At the binary-encounter-Bethe (BEB) theory on G0W0 levels//ωB97X-D3(BJ) level, gaseous In(vinyl) (name: vinylindium) (remark: not checked against measurements) shows a total cross section for ionization by electron impact at 8 eV of 0.0559 Å², a total cross section for ionization by electron impact at 10 eV of 0.628 Å², a total cross section for ionization by electron impact at 12 eV of 1.47 Å², a total cross section for ionization by electron impact at 15 eV of 2.88 Å², a total cross section for ionization by electron impact at 20 eV of 5.02 Å² and a total cross section for ionization by electron impact at 30 eV of 7.84 Å².
According to binary-encounter-Bethe (BEB) theory on Hartree-Fock orbitals with an ωB97M-V threshold, gaseous MnCp(CO)(OH2) (name: aqua(carbonyl)(cyclopentadienyl)manganese) (remark: not checked against measurements; a ground state's spin is unsure) has a total cross section for ionization by electron impact at 8 eV of 0.351 Å², a total cross section for ionization by electron impact at 10 eV of 1.20 Å², a total cross section for ionization by electron impact at 12 eV of 2.19 Å², a total cross section for ionization by electron impact at 15 eV of 3.59 Å², a total cross section for ionization by electron impact at 20 eV of 6.96 Å² and a total cross section for ionization by electron impact at 30 eV of 12.6 Å².
According to binary-encounter-Bethe (BEB) theory on G0W0 levels//ωB97X-D3(BJ), gaseous W(CO)(NO) (name: carbonyl(nitrosyl)tungsten) (remark: not checked against measurements) has a total cross section for ionization by electron impact at 8 eV of 0.126 Å², a total cross section for ionization by electron impact at 10 eV of 1.19 Å², a total cross section for ionization by electron impact at 12 eV of 2.36 Å², a total cross section for ionization by electron impact at 15 eV of 3.83 Å², a total cross section for ionization by electron impact at 20 eV of 6.55 Å² and a total cross section for ionization by electron impact at 30 eV of 10.2 Å².
According to binary-encounter-Bethe (BEB) theory on G0W0 levels//ωB97X-D3(BJ), gaseous Bi(NMe2)3 (name: tris(dimethylamido)bismuth) (remark: not checked against measurements) has a total cross section for ionization by electron impact at 8 eV of 0.116 Å², a total cross section for ionization by electron impact at 10 eV of 1.18 Å², a total cross section for ionization by electron impact at 12 eV of 2.73 Å², a total cross section for ionization by electron impact at 15 eV of 5.94 Å², a total cross section for ionization by electron impact at 20 eV of 13.0 Å² and a total cross section for ionization by electron impact at 30 eV of 22.9 Å².